{"compound": "ordered In0.5Ga0.5As0.75Sb0.25", "space_group": "#160", "method": "PET-MAD-S 1.6 (machine-learned potential)", "elastic constant C44 [GPa]": 25.37, "Poisson's ratio (Hill average)": 0.276, "Vickers hardness (empirical estimate) [GPa]": 4.371, "longitudinal speed of sound in a polycrystal [km/s]": 4.137, "transverse speed of sound in a polycrystal [km/s]": 2.300, "elastic Debye temperature [K]": 253.7}
{"compound": "CdZnNF", "space_group": "#156", "method": "SevenNet-0 (machine-learned potential)", "elastic constant C44 [GPa]": 7.89, "Poisson's ratio (Hill average)": 0.311, "longitudinal speed of sound in a polycrystal [km/s]": 3.203, "transverse speed of sound in a polycrystal [km/s]": 1.678, "elastic Debye temperature [K]": 219.7}
{"compound": "Ge5Si7", "space_group": "#156", "method": "MACE-MPA-0 (machine-learned potential)", "elastic constant C44 [GPa]": 43.07, "Poisson's ratio (Hill average)": 0.248, "Vickers hardness (empirical estimate) [GPa]": 7.445}
{"compound": "Sn", "space_group": "I4/mmm", "method": "GFN1-xTB (tight binding)", "elastic constant C44 [GPa]": 16.43}